Relaxed structures from a DFT study of BAs (F-43m); in compression along [110]

They can include metastable forms, forms that only their symmetry keeps from distorting, and reference structures, such as a clean host or a free molecule. Many lattices were held, and may come from another functional.

The crystal (BAs), relaxed in r2SCAN with its compressive strain held at 0.8% and its other strains free:
{"group": "Imm2", "cell": {"a": 3.357, "b": 3.385, "c": 4.795}, "sites": [["As", "2a", 0, 0, 0.7503], ["B", "2b", 0, 0.5, 0.9997]]}

The crystal (BAs), relaxed in r2SCAN with its compressive strain held at 2% and its other strains free:
{"group": "Imm2", "cell": {"a": 3.317, "b": 3.385, "c": 4.807}, "sites": [["As", "2b", 0, 0.5, 0.7508], ["B", "2a", 0, 0, 0.9992]]}

The crystal (BAs), relaxed in r2SCAN with its compressive strain held at 4% and its other strains free:
{"group": "Imm2", "cell": {"a": 3.249, "b": 3.386, "c": 4.828}, "sites": [["As", "2a", 0, 0, 0.7518], ["B", "2b", 0, 0.5, 0.9982]]}

The crystal (BAs), relaxed in r2SCAN with its compressive strain held at 6% and its other strains free:
{"group": "Imm2", "cell": {"a": 3.181, "b": 3.387, "c": 4.848}, "sites": [["As", "2a", 0, 0, 0.7529], ["B", "2b", 0, 0.5, 0.9971]]}

The crystal (BAs), relaxed in r2SCAN with its compressive strain held at 8% and its other strains free:
{"group": "Imm2", "cell": {"a": 3.113, "b": 3.39, "c": 4.87}, "sites": [["As", "2a", 0, 0, 0.754], ["B", "2b", 0, 0.5, 0.996]]}

The crystal (BAs), relaxed in r2SCAN with its compressive strain held at 10% and its other strains free:
{"group": "Imm2", "cell": {"a": 3.046, "b": 3.389, "c": 4.888}, "sites": [["As", "2b", 0, 0.5, 0.7552], ["B", "2a", 0, 0, 0.9948]]}

The crystal (BAs), relaxed in r2SCAN with its compressive strain held at 12% and its other strains free:
{"group": "Imm2", "cell": {"a": 2.978, "b": 3.394, "c": 4.909}, "sites": [["As", "2b", 0, 0.5, 0.7568], ["B", "2a", 0, 0, 0.9932]]}

The crystal (BAs), relaxed in r2SCAN with its compressive strain held at 14% and its other strains free:
{"group": "Imm2", "cell": {"a": 2.91, "b": 3.406, "c": 4.916}, "sites": [["As", "2b", 0, 0.5, 0.7592], ["B", "2a", 0, 0, 0.9908]]}

The crystal (BAs), relaxed in r2SCAN with its compressive strain held at 16% and its other strains free:
{"group": "Imm2", "cell": {"a": 2.843, "b": 3.434, "c": 4.919}, "sites": [["As", "2b", 0, 0.5, 0.7623], ["B", "2a", 0, 0, 0.9877]]}

The crystal (BAs), relaxed in r2SCAN with its compressive strain held at 20% and its other strains free:
{"group": "Imm2", "cell": {"a": 2.707, "b": 3.538, "c": 4.924}, "sites": [["As", "2b", 0, 0.5, 0.7718], ["B", "2a", 0, 0, 0.9782]]}

The crystal (BAs), relaxed in r2SCAN with its compressive strain held at 18% and its other strains free:
{"group": "Imm2", "cell": {"a": 2.775, "b": 3.472, "c": 4.919}, "sites": [["As", "2b", 0, 0.5, 0.7663], ["B", "2a", 0, 0, 0.9837]]}

The crystal (BAs), relaxed in r2SCAN with its compressive strain held at 22% and its other strains free:
{"group": "Imm2", "cell": {"a": 2.64, "b": 3.725, "c": 4.895}, "sites": [["As", "2b", 0, 0.5, 0.7832], ["B", "2a", 0, 0, 0.9668]]}

The crystal (BAs), relaxed in r2SCAN with its compressive strain held at 18.52% and its other strains free:
{"group": "Imm2", "cell": {"a": 2.757, "b": 3.497, "c": 4.912}, "sites": [["As", "2b", 0, 0.5, 0.7681], ["B", "2a", 0, 0, 0.9819]]}

The crystal (BAs), relaxed in PBEsol with its compressive strain held at 0.8% and its other strains free:
{"group": "Imm2", "cell": {"a": 3.344, "b": 3.371, "c": 4.776}, "sites": [["As", "2b", 0, 0.5, 0.7504], ["B", "2a", 0, 0, 0.9996]]}

The crystal (BAs), relaxed in PBEsol with its compressive strain held at 2% and its other strains free:
{"group": "Imm2", "cell": {"a": 3.303, "b": 3.372, "c": 4.791}, "sites": [["As", "2b", 0, 0.5, 0.751], ["B", "2a", 0, 0, 0.999]]}

The crystal (BAs), relaxed in PBEsol with its compressive strain held at 4% and its other strains free:
{"group": "Imm2", "cell": {"a": 3.236, "b": 3.374, "c": 4.815}, "sites": [["As", "2a", 0, 0, 0.7521], ["B", "2b", 0, 0.5, 0.9979]]}

The crystal (BAs), relaxed in PBEsol with its compressive strain held at 6% and its other strains free:
{"group": "Imm2", "cell": {"a": 3.168, "b": 3.375, "c": 4.836}, "sites": [["As", "2a", 0, 0, 0.7532], ["B", "2b", 0, 0.5, 0.9968]]}

The crystal (BAs), relaxed in PBEsol with its compressive strain held at 8% and its other strains free:
{"group": "Imm2", "cell": {"a": 3.101, "b": 3.376, "c": 4.859}, "sites": [["As", "2a", 0, 0, 0.7545], ["B", "2b", 0, 0.5, 0.9955]]}

The crystal (BAs), relaxed in PBEsol with its compressive strain held at 10% and its other strains free:
{"group": "Imm2", "cell": {"a": 3.034, "b": 3.379, "c": 4.882}, "sites": [["As", "2b", 0, 0.5, 0.7559], ["B", "2a", 0, 0, 0.9941]]}

The crystal (BAs), relaxed in PBEsol with its compressive strain held at 12% and its other strains free:
{"group": "Imm2", "cell": {"a": 2.966, "b": 3.387, "c": 4.898}, "sites": [["As", "2b", 0, 0.5, 0.758], ["B", "2a", 0, 0, 0.992]]}

The crystal (BAs), relaxed in PBEsol with its compressive strain held at 14% and its other strains free:
{"group": "Imm2", "cell": {"a": 2.899, "b": 3.41, "c": 4.905}, "sites": [["As", "2b", 0, 0.5, 0.7608], ["B", "2a", 0, 0, 0.9892]]}

The crystal (BAs), relaxed in PBEsol with its compressive strain held at 16% and its other strains free:
{"group": "Imm2", "cell": {"a": 2.831, "b": 3.436, "c": 4.908}, "sites": [["As", "2b", 0, 0.5, 0.7639], ["B", "2a", 0, 0, 0.9861]]}

The crystal (BAs), relaxed in PBEsol with its compressive strain held at 20% and its other strains free:
{"group": "Imm2", "cell": {"a": 2.696, "b": 3.557, "c": 4.91}, "sites": [["As", "2b", 0, 0.5, 0.7747], ["B", "2a", 0, 0, 0.9753]]}

The crystal (BAs), relaxed in PBEsol with its compressive strain held at 18% and its other strains free:
{"group": "Imm2", "cell": {"a": 2.764, "b": 3.499, "c": 4.901}, "sites": [["As", "2b", 0, 0.5, 0.7693], ["B", "2a", 0, 0, 0.9807]]}

The crystal (BAs), relaxed in PBEsol with its compressive strain held at 22% and its other strains free:
{"group": "Imm2", "cell": {"a": 2.629, "b": 3.76, "c": 4.845}, "sites": [["As", "2b", 0, 0.5, 0.787], ["B", "2a", 0, 0, 0.963]]}

The crystal (BAs), relaxed in RPBE with its compressive strain held at 0.8% and its other strains free:
{"group": "Imm2", "cell": {"a": 3.395, "b": 3.422, "c": 4.849}, "sites": [["As", "2b", 0, 0.5, 0.7503], ["B", "2a", 0, 0, 0.9997]]}

The crystal (BAs), relaxed in RPBE with its compressive strain held at 2% and its other strains free:
{"group": "Imm2", "cell": {"a": 3.353, "b": 3.423, "c": 4.86}, "sites": [["As", "2a", 0, 0, 0.7508], ["B", "2b", 0, 0.5, 0.9992]]}

The crystal (BAs), relaxed in RPBE with its compressive strain held at 4% and its other strains free:
{"group": "Imm2", "cell": {"a": 3.285, "b": 3.424, "c": 4.882}, "sites": [["As", "2a", 0, 0, 0.7518], ["B", "2b", 0, 0.5, 0.9982]]}

The crystal (BAs), relaxed in RPBE with its compressive strain held at 6% and its other strains free:
{"group": "Imm2", "cell": {"a": 3.217, "b": 3.425, "c": 4.902}, "sites": [["As", "2b", 0, 0.5, 0.7528], ["B", "2a", 0, 0, 0.9972]]}

The crystal (BAs), relaxed in RPBE with its compressive strain held at 8% and its other strains free:
{"group": "Imm2", "cell": {"a": 3.148, "b": 3.426, "c": 4.923}, "sites": [["As", "2b", 0, 0.5, 0.754], ["B", "2a", 0, 0, 0.996]]}

The crystal (BAs), relaxed in RPBE with its compressive strain held at 10% and its other strains free:
{"group": "Imm2", "cell": {"a": 3.08, "b": 3.427, "c": 4.942}, "sites": [["As", "2b", 0, 0.5, 0.7552], ["B", "2a", 0, 0, 0.9948]]}

The crystal (BAs), relaxed in RPBE with its compressive strain held at 12% and its other strains free:
{"group": "Imm2", "cell": {"a": 3.011, "b": 3.43, "c": 4.963}, "sites": [["As", "2b", 0, 0.5, 0.7568], ["B", "2a", 0, 0, 0.9932]]}

The crystal (BAs), relaxed in RPBE with its compressive strain held at 14% and its other strains free:
{"group": "Imm2", "cell": {"a": 2.943, "b": 3.444, "c": 4.975}, "sites": [["As", "2b", 0, 0.5, 0.7593], ["B", "2a", 0, 0, 0.9907]]}

The crystal (BAs), relaxed in RPBE with its compressive strain held at 16% and its other strains free:
{"group": "Imm2", "cell": {"a": 2.874, "b": 3.467, "c": 4.971}, "sites": [["As", "2b", 0, 0.5, 0.7622], ["B", "2a", 0, 0, 0.9878]]}

The crystal (BAs), relaxed in RPBE with its compressive strain held at 20% and its other strains free:
{"group": "Imm2", "cell": {"a": 2.738, "b": 3.57, "c": 4.99}, "sites": [["As", "2b", 0, 0.5, 0.7721], ["B", "2a", 0, 0, 0.9779]]}

The crystal (BAs), relaxed in RPBE with its compressive strain held at 18% and its other strains free:
{"group": "Imm2", "cell": {"a": 2.806, "b": 3.505, "c": 4.982}, "sites": [["As", "2b", 0, 0.5, 0.7663], ["B", "2a", 0, 0, 0.9837]]}
